Simulation summary

compound, symmetry, system, theory, remark, result
orthorhombic AgCaSb, No. 62, "(010) facet, 4.6 Å slab", HSE06 hybrid DFT, doubtful: it includes the strain energy of another functional's geometry, surface energy per unit area 0.7 J m-2
trigonal HgCd2Mg3S6, No. 156, "Au at the Hg position, 1 of 4 replaced", AM05, doubtful: it includes the strain energy of another functional's geometry, ΔE_sub 1.2 eV
monoclinic Al8HfSc3, No. 8, "neutral Hf on the Sc site (next to 12 Al and 4 Sc), 36-atom supercell, elemental reference states", r2SCAN meta-GGA, -, defect formation enthalpy ΔHf 0.1 eV
monoclinic CuPd2Ca2, No. 12, "Ni at the Pd position, 1 of 12 replaced", GGA-PBEsol, doubtful: it relaxed to a cell whose proportions differ from the given one's by over 8%, ΔE_sub 1.1 eV
tetragonal PdEuGe3, No. 107, "(100) facet, 6.6 Å slab", HISS, -, "near-Fermi-level density of states (DOS, window half-width ≈ 0.2 eV) 0.331 states/eV per atom; degree of spin polarisation around EF 3.60 %; maximum spin magnetic moment on a single atom 6.976 μB"
trigonal SnIn6Au2, No. 164, "neutral Sn vacancy, 36-atom supercell", r2SCAN meta-GGA, -, average outward movement of the atoms coordinating the defect site -0.323 Å; maximum host-atom displacement 0.416 Å
tetragonal Sn2InTe4, No. 122, "(110) facet, 7.4 Å slab", HSE06 hybrid DFT, doubtful: it includes the strain energy of another functional's geometry, surface energy per unit area 0.3 J m-2
tetragonal FeHfScMg, No. 99, "(110) facet, 8.6 Å slab", r2SCAN+rVV10, -, computed energy band gap 0.0 eV
tetragonal Rh8V, No. 139, "(110) facet, 11.3 Å slab", HSE06 hybrid DFT, -, computed energy band gap 0.0 eV
monoclinic NbTiSi4, No. 12, "(001) facet, 14.3 Å slab", MACE-MPA-0 (machine-learned potential), -, surface energy per unit area 1.9 J m-2
MgPd4Sb, C2/m, "neutral Sb-on-Pd antisite (next to 3 Mg, 7 Pd and 2 Sb), 36-atom cell", r2SCAN meta-GGA, -, "near-Fermi-level density of states (DOS, window half-width ≈ 0.4 eV) 0.360 states/eV per atom"
tetragonal Ir2Ca2GeSi, No. 99, "neutral H interstitial defect, 24-atom supercell", vdW-DF2, -, "near-Fermi-level density of states (DOS, window half-width ≈ 0.4 eV) 0.441 states/eV per atom"
NaC2O2, P21/c, "N substituting for O (4-fold site), 12.5% N", GGA-PBEsol, -, total spin magnetic moment of the cell 1 μB; maximum spin magnetic moment on a single atom 0.244 μB
Pb2AuI7, P-1, "(100) surface, 8.6 Å film", PET-OMAD-S (machine-learned potential), -, surface energy per unit area 0.1 J m-2
monoclinic MoYN3, No. 15, -, r2SCAN meta-GGA, -, separation of the closest pair of atoms 1.758 Å
orthorhombic W3NbS2Se6, No. 44, "neutral Se vacancy (site 1 of 3), 24-atom supercell, elemental reference states", SevenNet-l3i5 (machine-learned potential), doubtful: it includes the strain energy of another functional's geometry, defect formation enthalpy ΔHf 2.1 eV
hexagonal Ga2IrBa, No. 194, "(10-10) facet, 3.7 Å slab", r2SCAN meta-GGA, -, computed energy band gap 0.0 eV
LiCu3Cl4, I-42m, -, HSE06 hybrid DFT, -, electron effective mass m* 0.37 m_e
Zn5S2SeTe2, Cm, -, HSE06 hybrid DFT, -, computed energy band gap 1.9 eV
monoclinic Bi2FeF8, No. 12, -, SOGGA11, -, maximum spin magnetic moment on a single atom 3.669 μB
CaNi4O8, R-3m, -, revPBE0, -, computed largest spacing between adjacent energy levels near the Fermi level 2.312 eV; computed HOMO-LUMO energy gap ΔEHL 2.312 eV; maximum spin magnetic moment on a single atom 1.736 μB
monoclinic Al3Ga4P2As5, No. 8, "neutral As vacancy (site 5 of 5), 42-atom supercell", vdW-DF2, doubtful, total spin magnetic moment of the cell 0.263 μB; maximum spin magnetic moment on a single atom 0.045 μB
hexagonal Ga3Pd2RhMg3, No. 189, -, HSE06 hybrid DFT, -, "near-Fermi-level density of states (DOS, window half-width ≈ 0.4 eV) 0.334 states/eV per atom"
rhombohedral ordered Ta0.625Nb0.375C, No. 166, "Hf at the Nb position (site 2 of 2), 16.7% Hf-doped", r2SCAN meta-GGA, -, "near-Fermi-level density of states (DOS, window half-width ≈ 0.4 eV) 0.313 states/eV per atom"